Computed values

compound & space group & theory & DOS within ~0.2 eV of E$_F$ [states/eV per atom] \\
\hline
AuCdP & P6$_3$/mmc, #194 & hybrid DFT (HSE06) & 0.243 \\